First-principles data

According to DFT (r2SCAN), Pd₉TaZn₂ [P4/mmm] has a unscreened plasma energy of free electrons of 3.92 eV, a least unscreened plasma energy over polarisations of 2.82 eV, a sunlight absorbed by an opaque piece of 39 %, a daylight through a 10 nm film of 13 %, a width of hyperbolic range of 0.00 eV and a mean interband ε2 from 800 to 2500 nm of 35.